a free-standing Hf0.5Zr0.5O2 slab (parent phase: tetragonal P42/nmc, orientation: (001), cation layers: 6) (Miller indices referred to a 3.6 × 3.6 × 5.2 Å cell, alternating Hf and Zr planes, 2 NH3 adsorbed per 26 Å² cell on each surface) was studied in r2SCAN+rVV10 (remark: not checked against measurements; it may have no barrier to the lower form; only metastable), where its average Bader charge per cation in cation layer 1 from each surface, both sides averaged equals 2.62 e, its average Bader charge per cation in cation layer 2 from each surface, both sides averaged equals 2.67 e and its average Bader charge per cation in cation layer 3 from each surface, both sides averaged equals 2.67 e. Within r2SCAN+rVV10, a freestanding (011)-oriented HfO2 thin film 8 cation layers thick, cut from the ferroelectric orthorhombic Pca2_1 phase (c as the polar axis, biaxial strain of +3%, OH⁻/H⁺ adsorbed on the positive/negative polar surfaces, 1 each per 39 Å²) (remark: not checked against measurements) is found to have a layer-averaged cation Bader charge (cation layer 1, numbered from the positive face of the polarisation) of 2.61 e, a layer-averaged cation Bader charge (cation layer 2, numbered from the positive face of the polarisation) of 2.65 e, a layer-averaged cation Bader charge (cation layer 3, numbered from the positive face of the polarisation) of 2.66 e, a layer-averaged cation Bader charge (cation layer 4, numbered from the positive face of the polarisation) of 2.66 e, a layer-averaged cation Bader charge (cation layer 5, numbered from the positive face of the polarisation) of 2.67 e and a layer-averaged cation Bader charge (cation layer 6, numbered from the positive face of the polarisation) of 2.66 e. Within r2SCAN+rVV10, a freestanding rutile-type TiO2 (P42/mnm) nanosheet with (101) faces and a thickness of 7 cation layers (clean surface) (remark: not checked against measurements) is found to have an average Bader charge per cation in cation layer 1 from each surface, both sides averaged of 2.29 e, an average Bader charge per cation in cation layer 2 from each surface, both sides averaged of 2.35 e, an average Bader charge per cation in cation layer 3 from each surface, both sides averaged of 2.36 e and an average Bader charge per cation in cation layer 4 from each surface, both sides averaged of 2.37 e. a vacuum-separated ZrO2 (100) slab containing 6 cation layers and constructed from the monoclinic structure (space group P21/c) (adsorbate density 4 H2O/28 Å² on each face) was studied in r2SCAN+rVV10 (remark: not checked against measurements; some molecules are loosely bound and turn easily; sensitive to the arrangement of H), where its mean Bader charge of the cations in cation layer 1 from the higher-vacuum-level face equals 2.69 e, its mean Bader charge of the cations in cation layer 2 from the higher-vacuum-level face equals 2.68 e, its mean Bader charge of the cations in cation layer 3 from the higher-vacuum-level face equals 2.67 e, its mean Bader charge of the cations in cation layer 4 from the higher-vacuum-level face equals 2.67 e, its mean Bader charge of the cations in cation layer 5 from the higher-vacuum-level face equals 2.68 e and its mean Bader charge of the cations in cation layer 6 from the higher-vacuum-level face equals 2.69 e. a freestanding rutile-type SnO2 (P42/mnm) nanosheet with (110) faces and a thickness of 5 cation layers (clean surface) was studied in r2SCAN+rVV10 (remark: not checked against measurements), where its average Bader charge per cation in cation layer 1 from each surface, both sides averaged equals 2.52 e, its average Bader charge per cation in cation layer 2 from each surface, both sides averaged equals 2.60 e and its average Bader charge per cation in cation layer 3 from each surface, both sides averaged equals 2.60 e. Within r2SCAN+rVV10, a free-standing (110) film of 10 cation layers cut from rock salt (Fm-3m) MgO (at -2% biaxial strain, bare) (remark: not checked against measurements) is found to have an average Bader charge per cation in cation layer 1 from each surface, both sides averaged of 1.65 e, an average Bader charge per cation in cation layer 2 from each surface, both sides averaged of 1.66 e, an average Bader charge per cation in cation layer 3 from each surface, both sides averaged of 1.66 e, an average Bader charge per cation in cation layer 4 from each surface, both sides averaged of 1.66 e and an average Bader charge per cation in cation layer 5 from each surface, both sides averaged of 1.66 e. a freestanding Ga2O3 membrane with (-201) faces and 6 cation layers, taken from the β polymorph (C2/m) (indexed on a 12.2 × 3.0 × 5.8 Å cell, 2×1 cell, with 2 × (O replaced by NH) on each face per 45 Å² cell) was studied in r2SCAN+rVV10 (remark: not checked against measurements), where its average Bader charge per cation in cation layer 1 from each surface, both sides averaged equals 1.86 e, its average Bader charge per cation in cation layer 2 from each surface, both sides averaged equals 1.92 e and its average Bader charge per cation in cation layer 3 from each surface, both sides averaged equals 1.95 e. Within r2SCAN+rVV10, a (11-20) slab in vacuum with 10 cation layers cleaved from bulk wurtzite AlN (space group P6_3mc) (pristine surfaces, ε_biaxial = +2%) (remark: not checked against measurements) is found to have an average Bader charge per cation in cation layer 1 from each surface, both sides averaged of 2.35 e, an average Bader charge per cation in cation layer 2 from each surface, both sides averaged of 2.41 e, an average Bader charge per cation in cation layer 3 from each surface, both sides averaged of 2.41 e, an average Bader charge per cation in cation layer 4 from each surface, both sides averaged of 2.41 e and an average Bader charge per cation in cation layer 5 from each surface, both sides averaged of 2.41 e. Within r2SCAN+rVV10, a (11-20) slab in vacuum with 10 cation layers cleaved from bulk wurtzite ZnO (space group P6_3mc) (surface substitution 3 O → 2 N, coverage 1 per 29 Å² on each side) (remark: not checked against measurements) is found to have an average Bader charge per cation in cation layer 1 from each surface, both sides averaged of 0.96 e, an average Bader charge per cation in cation layer 2 from each surface, both sides averaged of 1.09 e, an average Bader charge per cation in cation layer 3 from each surface, both sides averaged of 1.22 e, an average Bader charge per cation in cation layer 4 from each surface, both sides averaged of 1.26 e and an average Bader charge per cation in cation layer 5 from each surface, both sides averaged of 1.27 e. Within r2SCAN+rVV10, a (0001) slab in vacuum with 2 cation layers cleaved from bulk wurtzite GaN (space group P6_3mc) (bare, faces named by its polarization as cut) (remark: not checked against measurements; the film left that phase as it relaxed, and what it became depends on the search) is found to have a layer-averaged cation Bader charge (cation layer 1, numbered from the positive face of the polarisation) of 1.64 e and a layer-averaged cation Bader charge (cation layer 2, numbered from the positive face of the polarisation) of 1.64 e. an unsupported 8-cation-layer slab model of the (110) surface of cubic fluorite CeO2 (Fm-3m) (O → 2 F substitution, 2 per 42 Å² on each side) was studied in r2SCAN+rVV10 (remark: not checked against measurements), where its average Bader charge per cation in cation layer 1 from each surface, both sides averaged equals 2.46 e, its average Bader charge per cation in cation layer 2 from each surface, both sides averaged equals 2.40 e, its average Bader charge per cation in cation layer 3 from each surface, both sides averaged equals 2.38 e and its average Bader charge per cation in cation layer 4 from each surface, both sides averaged equals 2.38 e.